DFT results

CH3 adsorbed on the Si-terminated NbSi2(10-12) surface precovered with 9.8 Si atoms/nm², 1.53 nm² cell | rev-vdW-DF2 | net QTAIM charge on the adsorbate -0.64 e | work function shift upon adsorption -0.10 eV | highest harmonic vibrational frequency of the adsorbate 3010 cm-1
H adatom on H-precovered (21.4 per nm²), Al-terminated Al3Ti(110), 1.4 nm² cell | rev-vdW-DF2 (remark: the surface itself rearranges) | net QTAIM charge on the adsorbate -0.68 e | work function shift upon adsorption 0.27 eV | highest harmonic vibrational frequency of the adsorbate 1791 cm-1
atomic hydrogen adsorbed on the Si-terminated (112) surface of tetragonal WSi2 with 14.5 preadsorbed silicon atoms per nm², 1.24 nm² cell | rev-vdW-DF2 (remark: the surface itself rearranges; the search may have missed a lower arrangement of the layer) | net QTAIM charge on the adsorbate -0.62 e | work function shift upon adsorption -0.02 eV | highest harmonic vibrational frequency of the adsorbate 2045 cm-1
CH2CH2OH adsorbed on Mo(110) precovered with 2.9 (CH3)3CN per nm², 1.75 nm² cell | rev-vdW-DF2 | net QTAIM charge on the adsorbate -0.54 e | work function shift upon adsorption -0.29 eV | highest harmonic vibrational frequency of the adsorbate 3444 cm-1
adsorbed H atom on CO-precovered Ru(10-15), CO precoverage 5.9 × 10¹⁴ cm⁻², 1.69 nm² cell | rev-vdW-DF2 | net QTAIM charge on the adsorbate -0.23 e | work function shift upon adsorption -0.11 eV | highest harmonic vibrational frequency of the adsorbate 1124 cm-1
Al(N(CH3)2)3Cl on the Al termination of Ni2Al3(10-11) | rev-vdW-DF2 | net QTAIM charge on the adsorbate -1.17 e | ΔΦ upon adsorption (1 adsorbate per 1.93 nm²) -0.37 eV | highest harmonic vibrational frequency of the adsorbate 3040 cm-1
RuCp2 adsorbed on Si(111), with one OH on each top Si atom, coverage 0.87 per nm², intact | r2SCAN+rVV10 (remark: an idealized termination; some Bader basins are ill defined) | net atoms-in-molecules (Bader) charge on the adsorbate 0.06 e
SiHCl3 on clean β-Si3N4(0001), coverage 0.67 per nm², intact | r2SCAN+rVV10 (remark: the surface is metastable, as it has a lower form; at best metastable, as a reacted form is lower in r2SCAN+rVV10) | net atoms-in-molecules (Bader) charge on the adsorbate 0.00 e | VL shift upon adsorption -0.68 eV